{"compound": "Co7Pt", "space_group": "P-6m2", "method": "r²SCAN", "G [GPa]": 88, "Young's modulus (Y) [GPa]": 234}
{"compound": "SnAc5Te4", "space_group": "I4/m, #87", "system": "(001) face", "method": "RPBE", "E_ads(H) from RPBE [eV]": 0.26, "RPBE-calculated adsorption energy E_ads for OH [eV]": -1.34, "relative adsorption energy Ead(H) − Ead(OH) at the RPBE level [eV]": 1.60}
{"compound": "SnSe", "space_group": "Pnma, #62", "system": "(100) face", "method": "band alignment (HSE06, as a correction to r2SCAN+rVV10)", "HER driving force of conduction-band electrons at pH 7 from HSE06 [eV]": 0.42, "HSE06 driving force for water oxidation at pH 7 [eV]": -0.89, "minimum HSE06 band-edge margin of the lowest-energy surface for straddling the water redox potentials at neutral pH [eV]": -0.89}
{"compound": "Gd3Ni6Si2", "space_group": "Im-3m", "method": "r²SCAN", "mean formation energy of a set of vacancies [eV]": 1.59}
{"compound": "Sr2CuO2Cl", "space_group": "R-3m", "method": "r2SCAN+rVV10", "G [GPa]": 21, "Young's modulus (Y) [GPa]": 55}
{"compound": "Ga6Cu3Co", "space_group": "P3m1, #156", "system": "(11-20) face", "method": "r²SCAN", "remark": "on (11−20), N next to Co and Ga, H to Co and Cu", "r2SCAN energy of NH3 fragments coadsorbed on neighboring sites [eV]": -0.39}
{"compound": "TaBaRbS4", "space_group": "Pnma, #62", "method": "r²SCAN", "ΔHf [eV per atom]": -1.74}
{"compound": "ZnSO4", "space_group": "Pnma, #62", "method": "HSE06", "calculated energy gap [eV]": 6.25}
{"compound": "Mn16O31F", "space_group": "Fmm2, #42", "method": "r2SCAN+U", "density [g cm⁻³]": 5.15, "E_hull (compound itself excluded from the hull) [meV atom⁻¹]": 13, "DOS at the Fermi level [per eV per atom]": 0.08}
{"compound": "BiAsO4", "space_group": "I41/a", "method": "HSE06", "calculated direct gap Eg^dir [eV]": 4.55}
{"compound": "PbCa2I6", "space_group": "R-3m, #166", "method": "r2SCAN+rVV10", "ΔHf [eV per atom]": -1.48}
{"compound": "half-Heusler BiNiZr", "system": "(111) face, NSP calculation", "method": "r2SCAN+rVV10", "surface energy per unit area [J/m²]": 1.14}
{"compound": "Lu7Ta8SbO32", "space_group": "C2", "method": "r²SCAN", "bulk modulus K [GPa]": 141}
{"compound": "Tl7AgTi8W8O40F8", "space_group": "Cm", "method": "HSEsol", "calculated fundamental gap including spin–orbit effects [eV]": 4.06, "density [g cm⁻³]": 6.53, "E_hull (compound itself excluded from the hull) [meV atom⁻¹]": 27}
{"compound": "Zn2TeSe", "space_group": "R3m", "system": "(11-20) surface", "method": "HSE06, as a correction to r2SCAN+rVV10", "ionization energy of the lowest-energy surface (HSE06) [eV]": 5.56, "electron affinity (EA) from the HSE06 hybrid functional [eV]": 3.98}
{"compound": "GaNiHf4", "space_group": "P4/mcc, #124", "method": "r²SCAN", "mean atomic volume [A^3/atom]": 18.7}
{"compound": "Bi2Sn3Se6", "space_group": "R-3m", "method": "HSE06", "calculated direct gap Eg^dir [eV]": 0.55, "calculated fundamental gap including spin–orbit effects [eV]": 0.19, "density [g cm⁻³]": 6.55, "E_hull (compound itself excluded from the hull) [meV atom⁻¹]": 23, "observed": "Bi2Sn3Se6 (orthorhombic): density 6.883 g/cm³ (calculated from X-ray cell)"}
{"compound": "NiZn9Mg17O27", "space_group": "R3m, #160", "method": "r²SCAN", "remark": "the magnetic order is undecided", "highest magnetic moment on any atom [μB]": 1.64, "saturation magnetic polarisation Js [T]": 0.05, "min(E_non-FM) − EFM [meV per magnetic atom]": 0.0}
{"compound": "Sn8HfPb7Te16", "space_group": "P1, #1", "method": "r2SCANh", "calculated energy gap [eV]": 0.00}
{"compound": "Sr3LaZnRuO8", "space_group": "Amm2", "method": "HSE06", "calculated direct gap Eg^dir [eV]": 2.57, "calculated fundamental gap including spin–orbit effects [eV]": 2.54}
{"compound": "BeHgSe2", "space_group": "I-42d, #122", "method": "HSE06", "lowest antisite pair formation energy [eV]": 0.76}
{"compound": "RhB", "space_group": "P63/mmc, #194", "system": "(10-12) face", "method": "r²SCAN", "work function [eV]": 4.99}
{"compound": "VGaF6", "space_group": "R-3, #148", "method": "r2SCAN+rVV10", "remark": "the magnetic order is undecided", "highest magnetic moment on any atom [μB]": 1.54, "saturation magnetic polarisation Js [T]": 0.25, "min(E_non-FM) − EFM [meV per magnetic atom]": 0.0}
{"compound": "Hf2Be2Tl", "space_group": "P4/mbm", "system": "(211) surface", "method": "r²SCAN", "surface energy per unit area [J/m²]": 2.08}